Task: estimate the DFT-r2SCAN result for an O atom (neighbours Ga at 1.91 Å (which has 5 O), Ga at 2.05 Å (4 O), In at 2.10 Å (5 O), In at 2.24 Å (6 O); 2.73 Å from the defect) at an O vacancy with one H 2.0 Å away (charge 0; as H on metal; the missing O was bonded to 3 In and 1 Zn; the metals nearest to the vacant site are In at 1.9 Å, Ga at 1.9 Å, In at 2.5 Å, In at 3.0 Å and Zn at 3.0 Å) in amorphous phase of In-Ga-Zn-O with 4:1:1 cation stoichiometry (remark: not checked against measurements; a learned potential made the glass; the structure isn't a minimum in HSE06; it may ionize in a larger cell; this form is never the stable one in HSE06).
Answer: contact hyperfine parameter for O-17 -30.6 MHz, principal ¹⁷O hyperfine coupling constant of smallest magnitude -23.3 MHz, ¹⁷O HFC tensor principal value of intermediate magnitude -23.4 MHz and ¹⁷O hyperfine tensor eigenvalue of greatest magnitude -45.1 MHz

Task: estimate the DFT-r2SCAN result for an O atom (neighbours In at 2.14 Å (which has 4 O), In at 2.21 Å (3 O), In at 2.23 Å (5 O), In at 2.28 Å (6 O); 3.11 Å from the defect) at an O vacancy with one H 2.2 Å away (charge 0; as H on metal; the missing O was bonded to 2 In and 1 Ga; the metals nearest to the vacant site are In at 1.7 Å, Ga at 1.9 Å, In at 2.9 Å, Zn at 3.2 Å and In at 3.4 Å) in amorphous phase of In-Ga-Zn-O with 3:1:1 cation stoichiometry (remark: not checked against measurements; a learned potential made the glass; it may ionize in a larger cell; this form is never the stable one in HSE06).
Answer: contact hyperfine parameter for O-17 -44.2 MHz, principal ¹⁷O hyperfine coupling constant of smallest magnitude -39.7 MHz, ¹⁷O HFC tensor principal value of intermediate magnitude -39.9 MHz and ¹⁷O hyperfine tensor eigenvalue of greatest magnitude -52.9 MHz

Task: estimate the DFT-r2SCAN result for an O atom (neighbours Ga at 1.87 Å (which has 3 O), In at 2.14 Å (5 O), In at 2.25 Å (5 O), In at 2.33 Å (6 O); 2.59 Å from the defect) at an O vacancy (charge +1; the missing O was bonded to 2 In and 1 Ga; nearest metals Ga at 1.8 Å, In at 2.1 Å, In at 2.3 Å, In at 3.2 Å and Ga at 3.3 Å) in amorphous oxide of In and Ga in the atomic ratio 2:1 (remark: not checked against measurements; a learned potential made the glass; the structure isn't a minimum in HSE06; it may ionize in a larger cell; this form is never the stable one in HSE06).
Answer: contact hyperfine parameter for O-17 -65.8 MHz, principal ¹⁷O hyperfine coupling constant of smallest magnitude -56.4 MHz, ¹⁷O HFC tensor principal value of intermediate magnitude -56.5 MHz and ¹⁷O hyperfine tensor eigenvalue of greatest magnitude -84.5 MHz

Task: estimate the DFT-r2SCAN result for an O atom (neighbours Ga at 1.87 Å (which has 4 O), Ga at 1.93 Å (3 O), Zn at 2.09 Å (5 O), Zn at 2.16 Å (4 O); 2.83 Å from the defect) at an O vacancy (charge +1; the missing O was bonded to 2 Ga and 1 Zn; nearest metals Ga at 1.9 Å, Zn at 2.2 Å, Ga at 2.7 Å, Ga at 3.1 Å and Ga at 3.3 Å) in amorphous oxide of Ga and Zn in the atomic ratio 2:1 (remark: not checked against measurements; a learned potential made the glass; this form is never the stable one in HSE06).
Answer: contact hyperfine parameter for O-17 -68.5 MHz, principal ¹⁷O hyperfine coupling constant of smallest magnitude -58.6 MHz, ¹⁷O HFC tensor principal value of intermediate magnitude -58.8 MHz and ¹⁷O hyperfine tensor eigenvalue of greatest magnitude -88.2 MHz

Task: estimate the LAK on r2SCAN geometries result for an O atom (neighbours Ga at 1.86 Å (which has 4 O), Ga at 1.89 Å (3 O), Zn at 1.98 Å (4 O); 3.09 Å from the defect) at an O vacancy holding one H (charge 0; as H on metal; the missing O was bonded to 3 Ga; nearest metals Ga at 1.8 Å, Ga at 2.1 Å, Ga at 2.3 Å, Zn at 2.8 Å and Ga at 3.1 Å) in amorphous phase of In-Ga-Zn-O with 1:4:1 cation stoichiometry (remark: not checked against measurements; a learned potential made the glass; this form is never the stable one in HSE06).
Answer: contact hyperfine parameter for O-17 -97.0 MHz, principal ¹⁷O hyperfine coupling constant of smallest magnitude -88.0 MHz, ¹⁷O HFC tensor principal value of intermediate magnitude -88.0 MHz and ¹⁷O hyperfine tensor eigenvalue of greatest magnitude -116 MHz

Task: estimate the DFT-r2SCAN result for an O atom (neighbours Ga at 1.84 Å (which has 4 O), Ga at 1.84 Å (3 O), Ga at 2.06 Å (6 O); 3.72 Å from the defect) at an O vacancy holding one H (charge 0; as H on metal; the missing O was bonded to 1 In and 2 Ga; nearest metals Ga at 2.0 Å, Ga at 2.3 Å, In at 2.4 Å, In at 2.7 Å and In at 3.5 Å) in amorphous In-Ga oxide (In:Ga = 1:1) (remark: not checked against measurements; a learned potential made the glass; this form is never the stable one in HSE06).
Answer: contact hyperfine parameter for O-17 -43.3 MHz, principal ¹⁷O hyperfine coupling constant of smallest magnitude -27.6 MHz, ¹⁷O HFC tensor principal value of intermediate magnitude -27.9 MHz and ¹⁷O hyperfine tensor eigenvalue of greatest magnitude -74.4 MHz

Q: What does LAK on r2SCAN geometries give for an O atom (neighbours Zn at 1.97 Å (which has 4 O), In at 2.18 Å (6 O), In at 2.21 Å (5 O), In at 2.27 Å (4 O); 2.56 Å from the defect) at an O vacancy with one H 3.7 Å away (charge 0; as H on metal; the missing O was bonded to 2 In and 1 Ga; the metals nearest to the vacant site are In at 2.0 Å, Zn at 2.2 Å, Zn at 2.6 Å, Zn at 2.7 Å and Ga at 2.9 Å) in amorphous InGaZnO4 (cooled at 270 K/ps) (remark: not checked against measurements; a learned potential made the glass; it may ionize in a larger cell)?
A: The contact hyperfine parameter for O-17 is -142 MHz, the principal ¹⁷O hyperfine coupling constant of smallest magnitude is -128 MHz, the ¹⁷O HFC tensor principal value of intermediate magnitude is -129 MHz and the ¹⁷O hyperfine tensor eigenvalue of greatest magnitude is -169 MHz.

Task: estimate the LAK on r2SCAN geometries result for an O atom (neighbours Ga at 1.87 Å (which has 4 O), Zn at 1.95 Å (4 O), In at 2.11 Å (3 O); 3.5 Å from the defect) at an O vacancy holding one H (charge 0; as H on metal; the missing O was bonded to 1 In, 1 Ga and 2 Zn; nearest metals In at 1.6 Å, Zn at 2.3 Å, Zn at 2.4 Å, Ga at 2.4 Å and Ga at 3.5 Å) in amorphous phase of In-Ga-Zn-O with 1:1:2 cation stoichiometry (remark: not checked against measurements; a learned potential made the glass; this form is never the stable one in HSE06).
Answer: contact hyperfine parameter for O-17 -68.1 MHz, principal ¹⁷O hyperfine coupling constant of smallest magnitude -55.0 MHz, ¹⁷O HFC tensor principal value of intermediate magnitude -55.7 MHz and ¹⁷O hyperfine tensor eigenvalue of greatest magnitude -93.5 MHz

Task: estimate the HSE06 on r2SCAN geometries result for an O atom (neighbours Ga at 1.86 Å (which has 5 O), Ga at 1.86 Å (3 O), Zn at 1.99 Å (5 O); 3.25 Å from the defect) at an O vacancy (charge +1; the missing O was bonded to 3 Ga; nearest metals Ga at 1.9 Å, Ga at 2.1 Å, Ga at 2.9 Å, Ga at 3.0 Å and Zn at 3.5 Å) in amorphous oxide of Ga and Zn in the atomic ratio 5:1 (remark: not checked against measurements; a learned potential made the glass; this form is never the stable one in HSE06).
Answer: contact hyperfine parameter for O-17 -36.8 MHz, principal ¹⁷O hyperfine coupling constant of smallest magnitude -28.4 MHz, ¹⁷O HFC tensor principal value of intermediate magnitude -28.8 MHz and ¹⁷O hyperfine tensor eigenvalue of greatest magnitude -53.2 MHz

Q: What does LAK on r2SCAN geometries give for an O atom (neighbours Zn at 1.98 Å (which has 4 O), In at 2.18 Å (5 O), In at 2.23 Å (6 O), In at 2.29 Å (5 O); 2.73 Å from the defect) at an O vacancy with one H 2.4 Å away (charge 0; as H on metal; the missing O was bonded to 2 In, 1 Ga and 1 Zn; the metals nearest to the vacant site are In at 2.0 Å, In at 2.0 Å, In at 2.6 Å, In at 3.3 Å and Ga at 3.5 Å) in amorphous In-Ga-Zn oxide (In:Ga:Zn = 5:1:3) (remark: not checked against measurements; a learned potential made the glass; the structure isn't a minimum in HSE06; it may ionize in a larger cell; this form is never the stable one in HSE06)?
A: The contact hyperfine parameter for O-17 is -102 MHz, the principal ¹⁷O hyperfine coupling constant of smallest magnitude is -93.0 MHz, the ¹⁷O HFC tensor principal value of intermediate magnitude is -93.0 MHz and the ¹⁷O hyperfine tensor eigenvalue of greatest magnitude is -122 MHz.

Task: estimate the DFT-r2SCAN result for an O atom (neighbours Ga at 1.79 Å (which has 3 O), Ga at 1.90 Å (5 O), Ga at 2.21 Å (5 O); 2.64 Å from the defect) at an O vacancy with one H 2.1 Å away (charge 0; as H on metal; the missing O was bonded to 3 Ga; the metals nearest to the vacant site are Ga at 1.1 Å, Ga at 1.8 Å, Ga at 3.0 Å, Ga at 3.5 Å and Ga at 3.7 Å) in amorphous form of Ga₂O₃ (remark: not checked against measurements; a learned potential made the glass; this form is never the stable one in HSE06).
Answer: contact hyperfine parameter for O-17 -36.6 MHz, principal ¹⁷O hyperfine coupling constant of smallest magnitude -17.9 MHz, ¹⁷O HFC tensor principal value of intermediate magnitude -18.8 MHz and ¹⁷O hyperfine tensor eigenvalue of greatest magnitude -73.0 MHz

Q: What does HSE06 on r2SCAN geometries give for an O atom (neighbours Ga at 1.85 Å (which has 3 O), Zn at 1.96 Å (4 O), In at 2.14 Å (5 O); 3.1 Å from the defect) at an O vacancy holding one H (charge 0; as H on metal; the missing O was bonded to 1 Ga and 3 Zn; nearest metals Zn at 1.6 Å, Ga at 1.8 Å, Zn at 2.2 Å, Zn at 2.7 Å and Zn at 3.5 Å) in amorphous phase of In-Ga-Zn-O with 1:3:6 cation stoichiometry (remark: not checked against measurements; a learned potential made the glass; this form is never the stable one in HSE06)?
A: The contact hyperfine parameter for O-17 is -73.0 MHz, the principal ¹⁷O hyperfine coupling constant of smallest magnitude is -58.0 MHz, the ¹⁷O HFC tensor principal value of intermediate magnitude is -59.0 MHz and the ¹⁷O hyperfine tensor eigenvalue of greatest magnitude is -101 MHz.